Calculations on ordered Mg$_{0.25}$Cd$_{0.75}$S$_{0.5}$Te$_{0.5}$ (space group Fmm2) with MACE-MPA-0+D3(BJ) (machine-learned potential) yield a Debye temperature (elastic) of 179.2 K.

Calculations on Sr$_2$RuRhFe$_2$Si$_4$ (space group C222) with PBEsol yield a Debye temperature (elastic) of 430.5 K.